First-principles data

At the HSE06 (partly with r2SCAN force constants) + T-matrix and Boltzmann transport level, Au at an interstitial site in wurtzite AlN (defect charge +1, conc. 1E20 cm-3, temp. 300 K, relaxation-time approx., w/o free-carrier scattering) (remark: the same calculation in r2SCAN missed its lab check on dopants that give free carriers; the defect's scattering is probably a little low; rough, as an atom is too loosely held to be harmonic) shows a frequency up to which the spectral thermal conductivity integrates to 50% of κ_lat of 6.0 THz and a phonon mean free path (MFP) at which cumulative κ reaches 50% of the total of 51 nm.
According to HSE06 (partly with r2SCAN force constants) + T-matrix and Boltzmann transport, Zn replacing In in c-In₂O₃ (C2-symmetric In site, charge +3, 2 unpaired electrons, free-carrier scattering excluded, 1×10²⁰ defects cm⁻³, 300 K, RTA) (remark: the same calculation in r2SCAN missed its lab check on dopants that give free carriers; the defect's scattering is probably a little low; leaves out scattering by the defect's spin or reorientation; rough, as an atom is too loosely held to be harmonic) has a frequency up to which the spectral thermal conductivity integrates to 50% of κ_lat of 1.2 THz and a phonon mean free path (MFP) at which cumulative κ reaches 50% of the total of 130 nm.
According to HSE06 (partly with r2SCAN force constants) + T-matrix and Boltzmann transport, Cl at an interstitial site in c-BP (defect charge +1, conc. 1E20 cm-3, temp. 300 K, relaxation-time approx., w/o free-carrier scattering) (remark: the same calculation in r2SCAN missed its lab check on dopants that give free carriers; from a small supercell, whose images affect the defect strongly) has a frequency up to which the spectral thermal conductivity integrates to 50% of κ_lat of 4.0 THz and a phonon mean free path (MFP) at which cumulative κ reaches 50% of the total of 560 nm.
According to r2SCAN + T-matrix and Boltzmann transport, Cl replacing Sb in zinc-blende GaSb (F4̄3m) (defect charge +2, conc. 1E20 cm-3, temp. 300 K, relaxation-time approx., w/o free-carrier scattering) (remark: this method missed its lab check on dopants that give free carriers; the defect's scattering is probably a little low; rough, as an atom is too loosely held to be harmonic) has a frequency up to which the spectral thermal conductivity integrates to 50% of κ_lat of 1.6 THz and a phonon mean free path (MFP) at which cumulative κ reaches 50% of the total of 30 nm.
At the PBEsol (partly with r2SCAN force constants) + T-matrix and Boltzmann transport level, Ir replacing Si in zinc-blende Ge₀.₅Si₀.₅ (F4̄3m) (ordered model, q = +1, n_def = 1×10²⁰ cm⁻³, T = 300 K, BTE-RTA without phonon-carrier scattering) (remark: the same calculation in r2SCAN missed its lab check on dopants that give free carriers; from a small supercell, whose images affect the defect strongly; the real, disordered material conducts heat much less well) shows a frequency up to which the spectral thermal conductivity integrates to 50% of κ_lat of 1.3 THz and a phonon mean free path (MFP) at which cumulative κ reaches 50% of the total of 210 nm.
At the r2SCAN + T-matrix and Boltzmann transport level, Sn replacing As in zinc-blende InAs (charge state +1, 2 unpaired electrons, free-carrier scattering neglected, defect concentration 1 × 10²⁰ cm⁻³, T = 300 K, RTA) (remark: this method missed its lab check on dopants that give free carriers; the defect's scattering is probably a little low; leaves out scattering by the defect's spin or reorientation; rough, as its electronic state depends on the k-points; the host's gap nearly or wholly closes in this functional; sensitive to a small gap between the defect's levels) shows a frequency up to which the spectral thermal conductivity integrates to 50% of κ_lat of 0.82 THz and a phonon mean free path (MFP) at which cumulative κ reaches 50% of the total of 380 nm.
At the HSE06 (partly with r2SCAN force constants) + T-matrix and Boltzmann transport level, interstitial Cu in C (Fd-3m) (charge -2, 1 unpaired electron, no free-carrier scattering, 1e20 defects/cm³, 300 K, relaxation-time approximation) (remark: the same calculation in r2SCAN missed its lab check on dopants that give free carriers; leaves out scattering by the defect's spin or reorientation; from a small supercell, whose images affect the defect strongly) shows a frequency up to which the spectral thermal conductivity integrates to 50% of κ_lat of 5.5 THz and a phonon mean free path (MFP) at which cumulative κ reaches 50% of the total of 450 nm.
At the r2SCAN + T-matrix and Boltzmann transport level, N at an interstitial site in corundum (Al₂O₃) (defect charge +3, conc. 1E20 cm-3, temp. 300 K, relaxation-time approx., w/o free-carrier scattering) (remark: this method missed its lab check on dopants that give free carriers; the defect's scattering is probably a little low) shows a frequency up to which the spectral thermal conductivity integrates to 50% of κ_lat of 3.8 THz and a phonon mean free path (MFP) at which cumulative κ reaches 50% of the total of 71 nm.
According to PBEsol (partly with r2SCAN force constants) + T-matrix and Boltzmann transport, P replacing Be in wurtzite BeO (defect charge +1, conc. 1E20 cm-3, temp. 300 K, relaxation-time approx., w/o free-carrier scattering) (remark: the same calculation in r2SCAN missed its lab check on dopants that give free carriers; the defect's scattering is probably a little low; from a small supercell, whose images affect the defect strongly; rough, as an atom is too loosely held to be harmonic) has a frequency up to which the spectral thermal conductivity integrates to 50% of κ_lat of 10 THz and a phonon mean free path (MFP) at which cumulative κ reaches 50% of the total of 30 nm.
At the PBEsol (partly with r2SCAN force constants) + T-matrix and Boltzmann transport level, Cr replacing In in zinc-blende InP (F4̄3m) (neutral defect with 3 unpaired electrons, concentration 1 × 10²⁰ cm⁻³, T = 300 K, RTA) (remark: the same calculation in r2SCAN missed its lab check; leaves out scattering by the defect's spin or reorientation; rough, as its electronic state depends on the k-points; sensitive to a small gap between the defect's levels) shows a frequency up to which the spectral thermal conductivity integrates to 50% of κ_lat of 1.6 THz and a phonon mean free path (MFP) at which cumulative κ reaches 50% of the total of 56 nm.
According to PBEsol (partly with r2SCAN force constants) + T-matrix and Boltzmann transport, interstitial Mg in AlSb (F-43m) (charge +2, no free-carrier scattering, 1e20 defects/cm³, 300 K, relaxation-time approximation) (remark: the same calculation in r2SCAN missed its lab check on dopants that give free carriers; the defect's scattering is probably a little low) has a frequency up to which the spectral thermal conductivity integrates to 50% of κ_lat of 1.1 THz and a phonon mean free path (MFP) at which cumulative κ reaches 50% of the total of 650 nm.
According to HSE06 (partly with r2SCAN force constants) + T-matrix and Boltzmann transport, Ba at a substitutional site in diamond cubic Si (charge state +1, 1 unpaired electron, off-center Ba, free-carrier scattering neglected, defect concentration 1×10²⁰ cm⁻³, T = 300 K, RTA) (remark: the same calculation in r2SCAN missed its lab check on dopants that give free carriers; leaves out scattering by the defect's spin or reorientation; from a small supercell, whose images affect the defect strongly; rough, as an atom is too loosely held to be harmonic) has a frequency up to which the spectral thermal conductivity integrates to 50% of κ_lat of 3.1 THz and a phonon mean free path (MFP) at which cumulative κ reaches 50% of the total of 45 nm.